Simulation summary

Crystal & Case & Theory & Remark & Initial-state Zn 1s binding-energy shift (relative to its element's mean in the defect-free film) [eV] & Initial-state Zn 1s binding-energy shift (relative to the same atom without the defect) [eV] \\
\hline
InGaZnO₄ in the amorphous phase & Zn atom (with a share of the trapped electrons; neighbours O at 1.94, 2.03 and 2.13 Å; nearest metal Zn at 2.48 Å; 6.02 Å from the defect) at interstitial H (charge -1; as a hydroxyl; nearest metals Zn at 2.3 Å, In at 2.4 Å, Zn at 2.4 Å, Zn at 2.5 Å and Zn at 2.8 Å) & DFT-r2SCAN & not checked against measurements; a learned potential made the glass; it may ionize in a larger cell; metals trap two of the electrons, and in HSE06 such forms are almost never as stable as charge +1; includes a lasting rearrangement of the glass; without the cell's charged background, about 0.2 eV higher per unit of positive charge; with the core hole its sign may differ & 0.13 & 0.18 \\